[r2SCAN+D3(BJ)] W2TiMoS8 [Pmm2], neutral S vacancy (next to 1 Mo and 2 W), 24-atom cell, from the pure elements: formation energy E_f = 3.70 eV